First-principles data

DFT-r2SCAN run on ScZr4N5 (I4/m), (310) surface finished: surface energy = 1.6 J/m²
r²SCAN+rVV10 run on Cd2ZnSe2S (Cmc2_1), native Cd interstitial (remark: with one Zn atom pushed out of its site, with the framework broken) finished: interstitial cadmium binding energy = -2.43 eV
r²SCAN+U run on Ca2MoO4 (100) (Pbca) finished: surface energy = 1.2 J/m²
G0W0 from r²SCAN (with r²SCAN's spin-orbit coupling added) run on dolomite-type MgSn(BO3)2 finished: computed spin-orbit-corrected G0W0 minimum direct gap = 7.09 eV, computed energy of the minimum direct gap above Eg in G₀W₀ with SO coupling = 0.07 eV
DFT-r2SCAN run on MoRu2 (Cmcm) finished: formation energy per atom = 0.0 eV per atom
r²SCAN+rVV10 run on NaPaO3 (Pm-3m) finished: net magnetic moment μ = 0.0 μB/atom
r²SCAN+rVV10 run on Y7Cu2Te2 (Imm2) finished: rigidity modulus = 32 GPa, E-modulus = 82 GPa
a hydrogen-like model (on r²SCAN+rVV10's band mass) run on Bi4SiSe7 (P-3m1), Na interstitial (remark: a hydrogen-like estimate) finished: EC − ED = 0.00 eV, ionisation energy of the defect's deepest level with respect to the closer band edge = 0.00 eV
DFT-r2SCAN run on WAlSi (P3212) finished: rms Fermi velocity = 3.28 10⁵ m/s, plasma frequency ωp along a = 2.58 eV, plasma frequency along the b axis = 2.58 eV, plasma frequency along the c axis = 4.10 eV
DFT-r2SCAN run on HfTa3Ga2 (Fmm2), (110) surface finished: surface energy = 2.4 J/m²
DFT-r2SCAN run on VCrC (101) (P2_12_12) finished: vacuum work function = 3.5 eV
DFT-r2SCAN run on Bi3Pt3O11 (Pn-3) finished: density = 11.07 g/cm3, ΔE vs. competing phases = -41 meV per atom, energy of cohesion = 4.24 eV per atom, DOS(EF) = 0.35 per eV per atom
r²SCAN+rVV10 run on hafnon (hafnium silicate), (100)-oriented surface finished: χ (semilocal DFT) = 2.31 eV, ionization potential (semilocal DFT) = 8.33 eV
the study of a defect (r²SCAN, against HSE06's band edges) run on monoclinic zirconium dioxide (P2_1/c), substitutional Pt on the Zr site finished: defect formation energy at mid-gap under the most favorable growth conditions = 1.60 eV
DFT-PBEsol run on Y5CS4 (I4/m) finished: formation energy per atom = -1.9 eV per atom
DFT-r2SCAN run on TiTaN (P2/m) finished: formation energy per atom = -1.3 eV per atom